Compound; Symmetry; Theory; Bulk modulus K [GPa]
Zr2AuNiCu2In2; P-4m2; r2SCAN; 138